Crystal & Symmetry & Theory & Result \\
\hline
Cd$_{2}$SF$_{2}$ & P$\bar{3}$m1 & r2SCAN+rVV10 & calculated electronic band gap 1.54 eV \\
SrCa2SnTe4 & I4/mmm & DFT (r2SCAN) & elastic shear modulus 24 GPa; Young's modulus (Y) 60 GPa \\